1. (110)-oriented La5AgIn4 surface (#123), slab thickness = 10.4 Å: r2SCAN+SOC (remark: doubtful: it includes the strain energy of another functional's geometry) surface energy 0.76 J/m²
2. (110)-oriented C49 titanium disilicide surface (#63), slab thickness = 10.2 Å: hybrid DFT (HSE06) density of states within about 0.2 eV of the Fermi level 0.245 states/eV per atom
3. BaSrZn2SiSn (#156), neutral zinc vacancy (next to 3 Sn), supercell of 24 atoms: DFT (r2SCAN) density of states within about 0.4 eV of the Fermi level 0.258 states/eV per atom
4. Ti3V5Cr16 (#215): DFT (r2SCAN) density of states within about 0.4 eV of the Fermi level 0.868 states/eV per atom, energy of mixing from TiCr2 and VCr2 in the Fd-3m structure -9.540 meV/atom